Computed values

| compound | space group | method | mean atomic volume [Å³/atom] |
|---|---|---|---|
| Mn5CuF12 | #65 | PBE+U | 13.3 |
| ZnHfSb2 | #160 | PBE | 32.1 |